With transition-state theory on r2SCAN+rVV10, we obtain for the reaction PH2C(CH3)3(g) → PHC(CH3)3* + H* (dissociative adsorption) at facing atoms of two dimer rows (bare Si and bare Si) on clean Si(001) 2×1 (periodic surface cell, 2.36 nm²) (remark: this method missed its lab check on barriers; a state with two lone dangling bonds may have a lower, spin-polarized form) a base-10 logarithm of the rate constant (s⁻¹) at 400 °C, with the adsorbed state as the initial state of 9.7, a base-10 logarithm of the rate constant (s⁻¹) at 600 °C, with the adsorbed state as the initial state of 10.5, a base-10 logarithm of the rate constant (s⁻¹) at 800 °C, with the adsorbed state as the initial state of 11.0 and a base-10 logarithm of the rate constant (s⁻¹) at 1000 °C, with the adsorbed state as the initial state of 11.3.